Compound  Symmetry  Theory  Result
CoFe₂(PO₄)₃  R-3c, No. 167  HSE06  maximum absolute local magnetic moment on Fe (atomic-sphere integration) 4.01 μ_B; maximum absolute local magnetic moment on Co (atomic-sphere integration) 3.17 μ_B
SrGa2Al2  I4/mmm  r²SCAN  DOS at the Fermi level 0.22 per eV per atom
RbGaO₂  Pbca, No. 61  HSE06  calculated minimum direct band gap 4.90 eV; calculated fundamental gap including spin–orbit effects 4.88 eV
V₂WMo₅  I4/mmm, No. 139  r²SCAN  absorption cross section per unit volume of a small sphere in water from 400 to 700 nm 10 μm²/μm³; absorption cross section per unit volume of a small sphere in water from 700 to 1350 nm 3.8 μm²/μm³
C₂₀H₄₀CoN₄O₁₂  P-1, No. 2  r2SCAN+rVV10  energy above hull (E_hull) 126 meV per atom; cohesive energy Ec 4.44 eV atom⁻¹; density 1.47 g/cm3
Y₃Ge₆N₁₁  P4bm, No. 100  HSE06  calculated minimum direct band gap 4.17 eV; calculated fundamental gap including spin–orbit effects 4.04 eV
ScMg3  Fm-3m  r²SCAN  Sc-3d N(EF) per eV per Sc atom 1.22
Na₂CdUSe₄  P2/m, No. 10  r2SCAN+rVV10  U–Se nearest-neighbor distance 2.81 angstrom; Cd–Se nearest-neighbor distance 2.84 angstrom; Na–Se nearest-neighbor distance 2.93 angstrom
La₄Ni₂Cu₅  P2/m, No. 10  r²SCAN  interband part of Im ε(ω) at a photon energy of 0.5 eV 82; interband part of Im ε(ω) at a photon energy of 0.75 eV 47; interband part of Im ε(ω) at a photon energy of 1 eV 37; interband part of Im ε(ω) at a photon energy of 1.25 eV 31; interband part of Im ε(ω) at a photon energy of 1.5 eV 23; interband part of Im ε(ω) at a photon energy of 2 eV 18
NaBa₄Ru₃O₁₂  P6₃mc, No. 186  r²SCAN  largest spin magnetic moment in an atom-centered sphere 1.41 μ_B; splitting between spin-up and spin-down bands averaged over the top 1 eV of filled states 0.002 eV; splitting between spin-up and spin-down bands averaged over the bottom 1 eV of empty states 0.00 eV; relative energy of the lowest-lying non-altermagnetic spin structure (lowest altermagnet taken as zero) 5.8 meV per magnetic atom
Sc₄GeC₂S  P-6m2, No. 187  r²SCAN  Drude plasma energy ħΩ_p 3.47 eV; r.m.s. Fermi speed 9.34 ×10⁵ m/s; interconnect figure of merit ρλ 38.7 ×10⁻¹⁶ Ω m²; minimum plasma frequency 0.09 eV; ωp,max 4.24 eV; best-axis ρλ 25.8 ×10⁻¹⁶ Ω m²
ScNi2Al5  I4/mmm  r²SCAN  Ni–Al nearest-neighbor distance 2.40 angstrom; Sc–Al nearest-neighbor distance 2.82 angstrom